Simulation summary

formula & symmetry & case & theory & remark & result \\
\hline
the gas-phase abstraction WO2Cl2 + SiCl3 → WO2Cl + SiCl4 & - & - & CCSD(T)//ωB97X-D3(BJ) & the same calculation in ωB97M-V missed its lab check on transition metals' reaction enthalpies; strong spin-orbit coupling is left out & reaction enthalpy at 298 K -14.2 kJ/mol \\
the reaction CH3CHCHC* → CH2CHCHC* + H* on Si/Ti-terminated C54-TiSi2(131) (axes a < b < c) & - & - & rev-vdW-DF2 & not checked against measurements & reaction energy (each species adsorbed separately) 0.18 eV \\
Si-O cleavage by aqueous HO₂⁻ (O-O bond preserved) in a Si(OSiH₃)₃-OSiH₃ cluster representing SiO₂ & - & 3 additional explicit water molecules, 1 M etchant, associative mechanism & r2SCAN-D4/SMD//B3LYP-D4 & this method missed its lab check & Gibbs energy of the reactant complex relative to the separated reactants (25 °C) 27.4 kJ/mol; Gibbs energy of the first transition state relative to the separated reactants (Si-O forms, 25 °C) 38.6 kJ/mol; Gibbs energy of the intermediate relative to the separated reactants (adduct, 25 °C) 7.0 kJ/mol; Gibbs energy of the second transition state relative to the separated reactants (Si-O breaks and H transfer, 25 °C) 52.2 kJ/mol; Gibbs energy of the product complex relative to the separated reactants (25 °C) 14.9 kJ/mol \\
coherent epitaxial film of Al₀.₂₅Ga₀.₇₅N on the (0001) surface of GaN & - & Ga atom (bonded to 4 N at 1.95 to 1.96 Å; 3.4 Å from the defect's centre; 4.2 Å into the Al0.25Ga0.75N from the interface at the Ga face (0001) of GaN) (the lower in binding energy of 2 such) at interstitial H (charge +1; 5.3 Å into the Al0.25Ga0.75N from the interface at the Ga face (0001) of GaN) in a stack & PBEsol ΔSCF on HSE06 geometries & atoms' shifts narrowly missed their lab check; one small model of the interface; the alloy is an ordered stand-in; includes this model's interface dipole & core-level Ga 2p binding-energy shift (relative to the mean line inside the GaN without the defect) 0.40 eV; initial-state part of the Ga 2p shift (relative to the mean line inside the GaN without the defect) 0.35 eV; final-state (screening) part of the Ga 2p shift (relative to the mean line inside the GaN without the defect) 0.05 eV \\
amorphous InGaZnO_x (In/Ga/Zn molar ratio 3/1/2) & - & O atom (bonded to 1 In, 1 Ga and 1 Zn; 3.88 Å from the defect) at an O vacancy (charge +2; the missing O was bonded to 3 In; nearest metals In at 2.5 Å, In at 2.6 Å, In at 3.0 Å, Zn at 3.2 Å and Zn at 3.4 Å) & LAK on r2SCAN geometries & such values missed their lab check; a learned potential made the glass & quadrupole coupling C_Q of ¹⁷O 3.38 MHz \\
WF₆/AlH₃(N(CH₃)₃) thermal ALD process for W on W(110) & - & doses: 10 Pa for 2 s then 100 Pa for 10 s, with 5 s purges & a mean-field microkinetic model on r2SCAN+rVV10//rev-vdW-DF2 (worse than guessing on published processes) & this model missed its lab check; some by-products' volatility is assumed; saturation is unsure, as dense layers rebuild the surface; no growth of W, with solid AlF3 favoured; that may be false, as this functional puts deposition too far uphill; not yet steady & net W growth per cycle (100 °C) 0.072 atoms/nm² \\
Ge(100)-(2×1), with one OH and one H on each dimer, and every OH on the same side of the row & - & O atom (in C5H2F6O2; bonded to H and C; accepting an H bond from O, donating an H bond to O) of reacted hexafluoroacetylacetone (enol) (turned into C5H3F6O3 (with OH from the slab, on Ge)), coverage 0.78 per nm² & r2SCAN ΔSCF on r2SCAN+rVV10 geometries & not checked against measurements; other products may be lower & core-level O 1s binding-energy shift (relative to O bonded to H and C in gaseous Hhfac) -2.11 eV; initial-state part of the O 1s shift (relative to O bonded to H and C in gaseous Hhfac) -0.84 eV; final-state (screening) part of the O 1s shift (relative to O bonded to H and C in gaseous Hhfac) -1.27 eV \\
amorphous HfO₂ surface at a coverage of 6.7 OH per nm² & - & O atom (in C6H17HfN2O; bonded to H and Hf; donating an H bond to O) of the adsorbed product of the step O-Hf(NEtMe)3* + H2O → O-Hf(NEtMe)2(OH)* + HNEtMe (earlier: Hf(NEtMe)4 binds at O-H and loses NEtMe as HNEtMe), adsorption density 0.84 nm⁻² & PBEsol ΔSCF on r2SCAN+rVV10 geometries & not checked against measurements; one small patch, and a learned potential made the glass; the product may have lower forms & core-level O 1s binding-energy shift (relative to O bonded to 2 H in gaseous H2O) -4.67 eV \\
hydroxylated α-cristobalite SiO₂(101) with 4.9 single silanols per nm² & - & reaction O-Sb(NMe2)2* + H2O → O-Sb(NMe2)(OH)* + HNMe2 (co-reactant's ligand exchange; following O-H* + Sb(NMe2)3 → O-Sb(NMe2)2* + HNMe2; the grafted Sb is bonded to one O of the surface), 1.63 nm² supercell & ωB97M-V//r2SCAN+rVV10 & r2SCAN+rVV10 missed its lab check on barriers; a higher saddle may lie on the way; other bonds change too; the saddle covers only a later part of the step & overall barrier (largest rise from any state to a later one, desorption included) 0.52 eV \\
amorphous In-Ga-O with In:Ga = 3:1 & - & In atom (bonded to 6 O; 3.07 Å from the defect) at an O vacancy holding two H (charge +2; as one H on metal and a hydroxyl; the missing O was bonded to 3 In and 1 Ga; nearest metals In at 2.1 Å, Ga at 2.2 Å, In at 2.2 Å, In at 2.5 Å and In at 3.4 Å) & DFT (r2SCAN) & not checked against measurements; a learned potential made the glass; without the cell's charged background, about 0.2 eV higher per unit of positive charge; with the core hole its sign may differ & initial-state In 1s binding-energy shift (relative to its element's mean in the defect-free film) 0.07 eV; initial-state In 1s binding-energy shift (relative to the same atom without the defect) 0.03 eV \\
wurtzite gallium mononitride & P6₃mc, no. 186 & Si_Ga-Cd_Ga complex, lowest-energy configuration for each charge state & hybrid DFT (HSE06) & not checked against measurements & change in formation energy at a hydrostatic volume change of -1.5% (charge +1, Fermi level at the valence band top) 59 meV; change in formation energy at a hydrostatic volume change of +1.5% (charge +1, Fermi level at the valence band top) -58 meV; change in formation energy at -2% biaxial strain in the (001) plane (charge +1, Fermi level at the valence band top) 133 meV; change in formation energy at +2% biaxial strain in the (001) plane (charge +1, Fermi level at the valence band top) -42 meV; change in formation energy at -1% strain under uniaxial stress along [100] in the most favourable orientation (charge +1, Fermi level at the valence band top) 28 meV; change in formation energy at +1% strain under uniaxial stress along [100] in the most favourable orientation (charge +1, Fermi level at the valence band top) -31 meV \\
theta-aluminium oxide & - & Si_Al, charge 0, spin 1/2, on the Al site with 4 O at a mean 1.77 Å, about C1 symmetry, nucleus: O with 1 Si at 1.69 Å and 2 Al at 1.88 to 1.92 Å, 1.69 Å from the atom with the most spin & PBEsol on HSE06 geometries & this charge is never the stable one & isotropic ¹⁷O hyperfine coupling a -119 MHz; axial ¹⁷O hyperfine coupling b (A∥ = a + 2b) -8.47 MHz; quadrupole coupling eQVzz/h of ¹⁷O 3.65 MHz; net spin on the atom (in its Voronoi cell) 0.072 electrons \\
c-elemental silicon & - & Fᵢ-C_Si complex, net magnetization 1 μB (q = 0), 0 μB (q = -1), metastable geometry for q = -1 & DFT (r2SCAN) & one charge is never the lowest (negative U); one charge would lose its carrier to a band; such values missed their lab check & relaxation energy (charge 0, from the geometry of charge -1) 0.20 eV; Huang Rhys factor (charge 0, from the geometry of charge -1) 9.5; effective phonon energy (charge 0, along the 0/-1 configuration coordinate) 21 meV; effective phonon energy (charge -1, along the 0/-1 configuration coordinate) 21 meV; emission width at 0 K (hole capture at charge -1) 0.17 eV \\
hydroxylated hexagonal La2O3(0001), with 10.0 OH per nm² & - & Cl atom (bonded to Mo, and to La of the surface; accepting 2 H bonds from O) of intact adsorbed MoO2Cl2, coverage 0.83 per nm² & r2SCAN ΔSCF on r2SCAN+rVV10 geometries & not checked against measurements; one of several forms of this termination; the surface is metastable, as it has a lower form; partly dissociated, with a bond stretched by over 18%; a bond of the surface opens & initial-state part of the Cl 2p3/2 shift (relative to Cl bonded to Mo in gaseous MoO2Cl2) -3.54 eV \\
oxalic-acid wet-etch step cleaving the Ga-O bond of Ga(OH)₂(H₂O)-OGa(OH)₂(H₂O), a cluster representing Ga₂O₃, in water & - & 1 M etchant, 3 more waters treated explicitly, bond from the metal to the incoming group forms first & r2SCAN-D4/SMD//B3LYP-D4 & this method missed its lab check; includes the metal's uptake of water; the metal may hold too few waters; forms with a further bridge, which can be much lower, were left out & Gibbs energy of the reactant complex relative to the separated reactants (25 °C) -38.1 kJ/mol; Gibbs energy of the first transition state relative to the separated reactants (Ga-O forms, 25 °C) -30.0 kJ/mol; Gibbs energy of the first intermediate relative to the separated reactants (with the bond whole and a new group other than water on the metal, 25 °C) -54.8 kJ/mol; Gibbs energy of the product complex relative to the separated reactants (25 °C) -79.3 kJ/mol \\
interstitial H in amorphous In-Si-Zn-O with an In:Si:Zn atomic ratio of 3:1:2 & - & S3 (145-atom structural model) & HSE06 + transition-state theory with r2SCAN prefactors & a learned potential made the glass; the activation energy is too high, to judge by measurements on In-Ga-Zn oxides & log10 of the defect's diffusivity in cm²/s (at 100 °C, Fermi level at the conduction band minimum, with trapping at charge -1) -17.1; log10 of the defect's diffusivity in cm²/s (at 200 °C, Fermi level at the conduction band minimum, with trapping at charge -1) -13.9; log10 of the defect's diffusivity in cm²/s (at 300 °C, Fermi level at the conduction band minimum, with trapping at charge -1) -11.8; log10 of the defect's diffusivity in cm²/s (at 400 °C, Fermi level at the conduction band minimum, with trapping at charge -1) -10.3 \\
the gas-phase protolysis SiF2(CH3)2 + HF → SiF3CH3 + CH4 & - & - & transition-state theory with Eckart tunneling on CCSD(T)//ωB97X-D3(BJ) & the same calculation in ωB97M-V missed its lab check on rates & log10 of the rate constant in cm³ molecule⁻¹ s⁻¹ (100 °C, high-pressure limit) -34.1; log10 of the rate constant in cm³ molecule⁻¹ s⁻¹ (200 °C, high-pressure limit) -29.7; log10 of the rate constant in cm³ molecule⁻¹ s⁻¹ (300 °C, high-pressure limit) -26.8; log10 of the rate constant in cm³ molecule⁻¹ s⁻¹ (400 °C, high-pressure limit) -24.8 \\
Ru_6 on β-Si₃N₄(101̄0) (4.5 NH₂ nm⁻² and 4.5 NH nm⁻²) & - & lowest total energy among the structures sampled, no cluster-surface reaction & HSE06+D3(BJ)//r2SCAN+rVV10 & the same calculation in r2SCAN+rVV10 missed its lab check; rests on an intact structure that is metastable against reacting with the surface & energy to split into adsorbed clusters of 4 and 2 atoms 3.28 eV \\
a single Co adatom on Ir(111) under 3% of biaxial tension & - & - & r2SCAN+rVV10 & - & distance to the nearest Ir atom (at the easiest hop's saddle) 2.35 Å; height above the clean surface's outermost atom (at the easiest hop's saddle) 1.76 Å; Bader charge (at the easiest hop's saddle) 0.47 e; magnitude of its Hirshfeld spin moment (at the easiest hop's saddle) 2.27 μB \\
Ga on Al's site near the interface of amorphous Al2O3 on amorphous InGaZnO4 & - & 4.9 Å into the amorphous Al2O3 from interface 2, at a site bonded to 5 O & TASK & one site in one model; shallow levels aren't counted & stable charge across the gap of amorphous InGaZnO4 0.00 e \\
hydroxylated m-ZrO₂(1̄11) (4.5 bridging OH nm⁻²) & - & reaction O-H* + Si2Cl6 → O-Si(SiCl3)Cl2* + HCl (first ligand exchange; SiCl3 = trichlorosilyl), cell area 1.33 nm² & HSE06-D3(BJ)//r2SCAN+rVV10 & not checked against measurements & reaction energy (from the separated reactants to the separated products) -1.84 eV; reaction energy (from the separated reactants to the separated products, at the best site found) -1.93 eV \\
the reaction Ni(CH2CHCH2)(Cp)* → Ni(CH2CHCH2)* + (Cp)* on Ni-terminated δ-Ni2Si(100) (axes b < a < c) precovered with 2.9 N(CH3)2 per nm² & - & 1.05 nm² cell & r2SCAN+rVV10//rev-vdW-DF2 & the same calculation in rev-vdW-DF2 missed its lab check on clean surfaces' barriers; the barrier may be too high, as the path starts above the reactants' lowest state; the layer rearranges into a higher form than its reference, and a lower one may exist & energy of the transition state relative to the gas-phase reactant -0.58 eV \\
SiC (carborundum) & F4̄3m, no. 216 & substitutional S on the C site at a perfect screw dislocation, Burgers vector 1/2⟨110⟩, line along ⟨110⟩, core structure: glide set, reconstructed with a double period, one defect per 12.3 Å of line & DFT (r2SCAN) & this method missed its lab check in Si & binding energy to the dislocation (positive if they attract, Fermi level 0.28 eV above the valence band) 0.85 eV; binding energy to the dislocation (positive if they attract, Fermi level 1.72 eV above the valence band) 1.86 eV \\
[Ti(C₆H₁₃NO₃)(OH)₂] (solvent: water) & - & octahedral, singlet, ligand bound by 2 alcohol O, 1 alcohol OH and 1 amine N, protonated at coordinated alcohol O; ligand, in any protonation state: triethanolamine & B3LYP-D4/C-PCM with 12 explicit outer waters & - & mean bond length from Ti to the ligand's alcohol O 1.914 Å; mean bond length from Ti to the ligand's amine N 2.301 Å; mean bond length from Ti to the ligand's alcohol OH 2.339 Å; mean bond length from Ti to hydroxide 1.843 Å; number of hydrogen bonds donated to the outer waters 3; number of hydrogen bonds accepted from the outer waters 5 \\
Sn–N bond breaking by acid (H₃O⁺) hydrolysis at an oxidized tin nitride surface in water (cluster model: SnF₃-NHSn(OH)₃) & - & microsolvated by 3 additional H2O, c(etchant) = 1 mol/L, bond hydrolysis & ωB97M-V/C-PCM//B3LYP-D4 & this method missed its lab check; the change with temperature is unreliable; the metal has fewer neighbors than in many solids, so may react far more easily than its film; the metal may hold too few waters; ωB97M-V's barriers on metals are below measured ones; forms with a further bridge, which can be much lower, were left out & log10 of the Eyring rate per bond in s⁻¹ (80 °C, 1 mol/L of etchant) -1.5; log10 of the Eyring rate per bond in s⁻¹ (160 °C, 1 mol/L of etchant) 1.2 \\
bare a-InGaZnO₄ (amorphous InGaZnO₄) surface & - & band of the umbrella of CH3 bonded to Ga (one mode per cell) at the reacting site before the step AlMe2* → AlMe* + Me* (earlier: AlMe3 monomer dissociates at its bond to Me), 1.2 nm² surface cell & r2SCAN+rVV10 & such values missed their lab check in r2SCAN+rVV10; one small patch, and a learned potential made the glass & harmonic wavenumber 1223 cm-1; harmonic wavenumber with D in place of H 950 cm-1 \\
GeSe₂ in the amorphous state & - & reaction Ge-Se + H2O → Ge-OH + H-Se of one molecule with one Ge-Se bond, one representative site, d(Ge–Se) = 2.4 Å, ∠Ge–Se–Ge = 101°, attacked Ge bound to 4 Se, leaving Se to 2 Ge & r2SCAN+rVV10 & this method missed its lab check on reaction energies; a learned potential made the glass & free energy of reaction (each gas at 1 bar, 25 °C) 0.86 eV; free energy of reaction (each gas at 1 bar, 400 °C) 1.42 eV; free energy of reaction (each gas at 1 bar, 900 °C) 2.11 eV \\
the reaction SiH2SiH2* → 2 SiH2* on Si-terminated ZrSi2(021) (axes c < a < b) & - & - & harmonic transition-state theory on optB88-vdW//rev-vdW-DF2 & the same calculation in rev-vdW-DF2 missed its lab check on barriers; a much lower path may exist & log10 of the forward rate constant in s⁻¹ (200 °C) -3.9; log10 of the forward rate constant in s⁻¹ (300 °C) -0.9; log10 of the forward rate constant in s⁻¹ (400 °C) 1.2; log10 of the backward rate constant in s⁻¹ (300 °C, per site at unit coverages) 2.1 \\
β-gallia & - & Li_Ga-F_O complex, charge 0, spin 1/2, on the Ga site with 4 O at a mean 1.84 Å and the O site with 3 Ga at a mean 1.91 Å, about C1 symmetry, nucleus: O with 3 Ga at 1.85 to 1.99 Å, 2.54 Å from the atom with the most spin & hybrid DFT (HSE06) & - & net p spin on the atom (in its PAW sphere) 0.104 electrons \\
monoclinic HfO₂(001) sandwiched between TiN(111) electrodes & - & O atom (bonded to 3 Hf at 2.05 to 2.11 Å; 2.5 Å from the defect's centre; 3.3 Å into the monoclinic HfO2(001) from the electrode's outer plane) at interstitial O (0.9 Å outside the electrode's outer plane) in a stack & r2SCAN ΔSCF & atoms' shifts narrowly missed their lab check; one small model of the interface; the oxide's binding energies are probably too high & core-level O 1s binding energy (from the Fermi level, calibrated to one measured line) 531.29 eV \\
the aqueous equilibrium [Te(C3H2O4)(OH)5]⁻ ⇌ [TeO(C3H2O4)(OH)4]²⁻ + H⁺ & - & ligand, in any protonation state: malonate & PBE0-D3(BJ)/SMD//B3LYP-D4 with 12 explicit outer waters & the same calculation in ωB97M-V/SMD missed its lab check; the method's mean absolute error on like measurements is 2.2 log units & pKa at 25 °C 6.3 \\
amorphous InGaZnO_x (In/Ga/Zn molar ratio 2/3/1) & - & hydroxyl's H at an O vacancy holding two H (charge +2) & DFT (r2SCAN) & such values missed their lab check, which had only other elements; a learned potential made the glass; some sites include a lasting rearrangement of the glass & size of the quadrupole coupling C_Q of ²H (mean over 8 sites) 0.263 MHz; size of the quadrupole coupling C_Q of ²H (lowest of 8 sites) 0.216 MHz; size of the quadrupole coupling C_Q of ²H (highest of 8 sites) 0.289 MHz; scatter (1σ) of the size of the quadrupole coupling C_Q of ²H (over 8 sites) 0.026 MHz \\